Formula & Symmetry & Case & Theory & Remark & Result \\
\hline
monoclinic InC$_2$ & P2$_1$/m & - & r2SCAN+rVV10 & - & heat of formation 0.10 eV per atom \\
trigonal ReGa$_2$N$_3$ & P3 & - & r2SCAN meta-GGA & - & atomic volume 11.2 Å3/atom \\
Al₄MnC₄ & P6₃/mmc & double counting: fixed, bands: r2scan, kelvin: 600 & r2SCAN+DMFT at 600 K with a fixed double counting & - & magnetic-ion share of the DMFT DOS at the gap edge where that share is smaller (0 if gapless or if a wide band sets the gap) 0.00 % \\
tetragonal VAsO$_4$F & P4$_1$ & - & r2SCAN+U+rVV10 & - & crystal density 3.97 g cm⁻³; energy relative to the most stable decomposition products 63 meV per atom \\
Mn4Fe5 & P-3m1 & - & r2SCAN meta-GGA & - & atomic volume 12.3 Å3/atom \\
triclinic VTiLaO$_6$ & P-1 & - & r2SCAN+rVV10 & - & crystal density 4.85 g cm⁻³; energy relative to the most stable decomposition products 38 meV per atom; cohesive energy 6.76 eV per atom \\
monoclinic AlSiO$_2$N & Cc & - & r2SCAN meta-GGA & - & crystal density 3.33 g cm⁻³; energy relative to the most stable decomposition products 215 meV per atom; cohesive energy 6.10 eV per atom \\
Bi2Cu2Se5 & P-3m1 & - & r2SCAN+rVV10 & - & heat of formation -0.31 eV per atom \\
Cu2VO5 & Cmcm & - & r2SCAN meta-GGA & - & crystal density 4.53 g cm⁻³; energy relative to the most stable decomposition products 109 meV per atom; cohesive energy 4.72 eV per atom; electronic DOS g(E$_F$) 0.20 per eV per atom \\
trigonal Al$_4$Cr$_4$V$_3$Nb & P-3m1 & (10-12) face & r2SCAN meta-GGA & - & surface energy per unit area 2.22 J/m² \\
hexagonal Ir$_3$Os$_7$B$_{10}$ & P-6m2 & spin-restricted & r2SCAN meta-GGA & - & bulk modulus B$_0$ 360 GPa \\
triclinic Al$_2$GeSiTe$_6$ & P1 & - & r2SCAN+rVV10 & - & calculated E$_g$ 1.57 eV \\
tetragonal Pd$_2$Ti$_4$La & P4/nmm & - & r2SCAN meta-GGA & - & crystal density 6.52 g cm⁻³; energy relative to the most stable decomposition products 103 meV per atom; cohesive energy 4.74 eV per atom; electronic DOS g(E$_F$) 0.94 per eV per atom \\
tetragonal ScMnCdHoO$_6$ & P4/nmm & - & r2SCAN+U & 4f moments left out & magnetic moment per atom 0.00 μB per atom \\
monoclinic MoSbO$_5$ & Cc & - & r2SCAN+rVV10 & - & magnetic moment per atom 0.00 μB per atom \\
triclinic copper zirconate & P-1 & - & r2SCAN meta-GGA & - & largest local moment 0.60 μB; energy by which FM order is favored over the best competing order -50 meV per magnetic atom \\
Sc2Te3 & Immm & no spin & r2SCAN+rVV10 & - & calculated smallest direct band-gap energy E$_g$,dir 0.86 eV \\
hexagonal Co$_3$C$_2$ & P6$_3$/mmc & - & r2SCAN meta-GGA & the magnetic order is undecided & largest local moment 1.97 μB; magnetic polarization J 0.00 T; unsigned degree of spin polarisation at E$_F$ 0.00 %; energy by which FM order is favored over the best competing order -1 meV per magnetic atom \\
orthorhombic TiGa$_2$ZnO$_6$ & Pna2$_1$ & - & r2SCAN meta-GGA & - & magnetic moment per atom 0.00 μB per atom \\
tetragonal Rh$_2$CoZr & P4/mmm & - & r2SCAN meta-GGA & - & modulus of rigidity (G) 89 GPa; modulus of elasticity 231 GPa \\
hexagonal Cu$_3$Ca$_4$S$_5$ & P6$_3$/mmc & - & r2SCAN meta-GGA & - & atomic volume 19.9 Å3/atom \\
rhombohedral La$_2$GeS & R-3m & start: HSE06 & G0W0@HSE06 with spin-orbit coupling & - & classification margin from one-shot GW 0.50 eV; signed inversion gap at the G0W0 level (negative when bands are inverted) -0.50 eV; lasting inversion energy from one-shot GW -0.50 eV \\
orthorhombic lanthanum vanadite & Pnma & gap: own, wavelength: 589, thickness: 500 & r2SCAN+U with independent particles and r2SCAN+U's gap & - & linear absorption coefficient at a wavelength of 589 nm 0.74 per μm; theoretical maximum solar cell efficiency for a film 500 nm thick 25.5 %; ion-clamped dielectric constant within the independent-particle approximation (IPA) 6.45 \\
Sr2RhSe3F & Pc & - & r2SCAN meta-GGA & - & calculated E$_g$ 0.00 eV \\